Simulation summary

With GGA-PBEsol, we obtain for wurtzite ZnO co-doped with Li (4.17% of cation sites) and Y (4.17% of cation sites) (zero stress, one Zn44Li2Y2O48 special quasirandom structure (SQS), single-domain) (remark: not checked against measurements) a piezoelectric stress coefficient e33 of 1.46 C m⁻², a piezoelectric stress coefficient e31 of -0.67 C m⁻², a piezoelectric stress coefficient e15 of -0.49 C m⁻² and an effective piezoelectric stress coefficient e31,f of a clamped film of -1.50 C m⁻².
Calculations on wurtzite Al0.75Sc0.25N with La on 8.33% of the cation sites ((0001) film at -3% biaxial strain, one quasi-random Al32Sc12La4N48 cell, single domain) with r²SCAN (remark: not checked against measurements) yield a piezoelectric stress coefficient e33 of 1.62 C m⁻², a piezoelectric stress coefficient e31 of -0.74 C m⁻², a piezoelectric stress coefficient e15 of -0.65 C m⁻² and an effective piezoelectric stress coefficient e31,f of a clamped film of -1.45 C m⁻².
Calculations on Ca-substituted polar orthorhombic Hf0.5Zr0.5O2 with Ca on 6.25% of cation sites and 3.12% of the O sites vacant to compensate it ((111) layer strained biaxially by -2%, random alloy modelled by a single Hf15Zr15Ca2O62 SQS, no domain walls, long axis as 1 and polarization direction as 3, fluorite taken as the nonpolar reference) with r²SCAN (remark: not checked against measurements) yield a piezoelectric stress coefficient e33 of -1.54 C m⁻², a piezoelectric stress coefficient e31 of -0.72 C m⁻², a piezoelectric stress coefficient e32 of -1.87 C m⁻², a piezoelectric stress coefficient e15 of -0.22 C m⁻² and a piezoelectric stress coefficient e24 of 0.63 C m⁻².
Calculations on wurtzite AlN doped with 16.7% In on the cation sites ((0001)-oriented film at -3% biaxial strain, single Al40In8N48 special quasirandom structure, monodomain) with r²SCAN (remark: not checked against measurements) yield a piezoelectric stress coefficient e33 of 0.87 C m⁻², a piezoelectric stress coefficient e31 of -0.76 C m⁻², a piezoelectric stress coefficient e15 of -0.55 C m⁻² and an effective piezoelectric stress coefficient e31,f of a clamped film of -0.98 C m⁻².
Calculations on vacancy-compensated Ca-doped wurtzite Al0.75Sc0.25N (Ca on 18.8% of cation sites, vacancies on 6.25% of N sites) (zero stress, one Al27Sc12Ca9N45 special quasirandom structure (SQS), single-domain) with HSE06 (remark: not checked against measurements) yield a piezoelectric stress coefficient e33 of 2.67 C m⁻², a piezoelectric stress coefficient e31 of -0.43 C m⁻², a piezoelectric stress coefficient e15 of -0.26 C m⁻² and an effective piezoelectric stress coefficient e31,f of a clamped film of -2.29 C m⁻².
Calculations on polar orthorhombic (Pca21) ZrO2 with Si on 6.25% of the cation sites ((111) film at -1% biaxial strain, one quasi-random Zr30Si2O64 cell, single domain, axis 1 the long one and 3 along the polarization as counted from fluorite) with LDA (remark: not checked against measurements) yield a piezoelectric stress coefficient e33 of -2.52 C m⁻², a piezoelectric stress coefficient e31 of -1.13 C m⁻², a piezoelectric stress coefficient e32 of -2.19 C m⁻², a piezoelectric stress coefficient e15 of -0.18 C m⁻² and a piezoelectric stress coefficient e24 of 1.20 C m⁻².
Calculations on Y-substituted polar orthorhombic HfO2 with Y on 6.25% of cation sites and 1.56% of the O sites vacant to compensate it ((111) layer strained biaxially by +2%, random alloy modelled by a single Hf30Y2O63 SQS, no domain walls, long axis as 1 and polarization direction as 3, fluorite taken as the nonpolar reference) with GGA-PBEsol (remark: not checked against measurements) yield a piezoelectric stress coefficient e33 of -1.30 C m⁻², a piezoelectric stress coefficient e31 of -2.31 C m⁻², a piezoelectric stress coefficient e32 of -1.66 C m⁻², a piezoelectric stress coefficient e15 of -0.38 C m⁻² and a piezoelectric stress coefficient e24 of 0.67 C m⁻².
Calculations on polar orthorhombic (Pca21) ZrO2 with Y on 12.5% of the cation sites, Ge on 6.25% of the cation sites and compensating vacancies on 3.12% of the O sites (stress-free, one quasi-random Zr26Y4Ge2O62 cell, single domain, axis 1 the long one and 3 along the polarization as counted from fluorite) with GGA-PBEsol (remark: not checked against measurements; functionals disagree widely) yield a piezoelectric stress coefficient e33 of -0.79 C m⁻².